{"compound": "Mo₂ReSSe₅", "space_group": "Cm", "method": "optB88-vdW", "density of states within about 0.2 eV of the Fermi level [states/eV per atom]": 0.533}
{"compound": "ordered ScSe₀.₅S₀.₅", "space_group": "P6₃/mmc", "method": "LDA", "calculated band gap [eV]": 0.00}
{"compound": "PdTl₂F₆", "space_group": "P3̄m1", "system": "In on the Tl site (In_Tl), 1 out of 6", "method": "r2SCAN", "substitution energy [eV]": 0.37}
{"compound": "TaNb3O8F4", "space_group": "Pmm2", "method": "r2SCAN", "energy of mixing from TaO2F and NbO2F in the Imma structure [meV/atom]": -0.747}
{"compound": "La₂Au₃Zn₄Ga", "space_group": "P4̄m2", "system": "neutral Au vacancy (V_Au) (4-fold site), simulation box of 30 atoms", "method": "PBEsol", "density of states within about 0.4 eV of the Fermi level [states/eV per atom]": 0.604}
{"compound": "Ta₂V₂CrRh", "space_group": "Pm", "method": "HSE06", "density of states within about 0.4 eV of the Fermi level [states/eV per atom]": 0.452, "energy of mixing from V4CrRh and Ta4CrRh in the Cmmm structure [meV/atom]": 36.39}
{"compound": "Pt₂Ni₅", "space_group": "C2/m", "method": "SevenNet-l3i5 (machine-learned potential)", "energy of formation [eV/atom]": -0.05}
{"compound": "SrTiSn₂O₆", "space_group": "P4mm", "method": "MACE-MPA-0 (machine-learned potential)", "volume [Å³/atom]": 13.7}
{"compound": "rocksalt SnTe", "space_group": "Fm3̄m", "system": "Na on the Sn site (Na_Sn), 1 out of 16", "method": "HSE06", "remark": "doubtful", "substitution energy [eV]": -1.19}
{"compound": "thortveitite-type In₂Ge₂O₇", "system": "Sr on the In site (Sr_In), 1 out of 6", "method": "HSE06", "remark": "doubtful: the cell's symmetry or starting geometry may have kept it from a lower structure", "calculated widest gap near the Fermi level [eV]": 2.360, "calculated gap between filled and empty levels [eV]": 2.360, "largest spin moment on one atom [μB]": 0.670, "experiment": "undoped In2Ge2O7 (C2/m): band gap = 4.43 eV"}
{"compound": "TiTa₃V₈", "space_group": "P3m1", "system": "neutral vanadium vacancy (Vac_V) (site 1 of 4), 36-atom cell, chemical potentials of the pure elements", "method": "PET-OMat-S (machine-learned potential)", "defect formation energy [eV]": 2.50}
{"compound": "(110)-oriented VW₃ surface", "space_group": "Fm3̄m", "system": "6.6 Å slab", "method": "mBEEF", "calculated band gap [eV]": 0.00}
{"compound": "CdI2-type CaI2", "space_group": "P-3m1", "system": "sheet, 1 layer", "method": "rVV10", "ionization energy [eV]": 6.71}
{"compound": "ZrMo2O8", "space_group": "C2/m", "method": "DD-RSH-CAM", "calculated widest gap near the Fermi level [eV]": 5.599, "calculated gap between filled and empty levels [eV]": 5.599}
{"compound": "SrLaSi₃", "space_group": "Cmcm", "system": "neutral Si self-interstitial (Siᵢ), simulation box of 30 atoms", "method": "r2SCAN", "largest shift of a host atom [Å]": 0.383}
{"compound": "(010)-oriented Cd₂HgSeTe₂ surface", "space_group": "Cm", "system": "9.0 Å slab", "method": "PBEsol", "calculated smallest direct gap [eV]": 1.092}
{"compound": "ZrIrAs", "space_group": "P6̄2m", "method": "PBEsol", "volume [Å³/atom]": 16.4}
{"compound": "Li3IrO4", "space_group": "P-1", "method": "HSE06", "remark": "doubtful", "calculated widest gap near the Fermi level [eV]": 2.043}
{"compound": "MgCd₄Hg₃S₈", "space_group": "P3m1", "system": "Sb on the Hg site (Sb_Hg) (site 3 of 3), 1 out of 9", "method": "r2SCAN", "substitution energy [eV]": 1.58}
{"compound": "AuAgCuIn", "space_group": "P3m1", "system": "neutral Cu on the Ag site (Cu_Ag), 36-atom cell, chemical potentials of the pure elements", "method": "PBEsol", "defect formation energy [eV]": 0.33}
{"compound": "HfAu₅", "space_group": "Cmmm", "method": "LDA", "remark": "doubtful: it includes the strain energy of another functional's geometry", "energy of formation [eV/atom]": -0.27}
{"compound": "PtAu₃", "system": "(112̄0)-oriented slab, film thickness ~7 Å, {110}-oriented with respect to the parent cubic axes, Ni in place of the outermost Au", "method": "PBEsol", "mean distance to the nearest neighbour [Å]": 2.508, "height between the outermost atoms [Å]": 5.050, "distance from a replaced site to the nearest atom of the rest of the film [Å]": 2.473}
{"compound": "(100)-oriented Hf₂TaNbGe₂ surface", "space_group": "Immm", "system": "3.8 Å slab", "method": "r2SCAN+SOC", "remark": "doubtful: it includes the strain energy of another functional's geometry", "surface energy [J/m2]": 2.38}
{"compound": "Co₈Ni₂Pt", "space_group": "C2/m", "method": "PET-OMat-S (machine-learned potential)", "bulk modulus [GPa]": 160}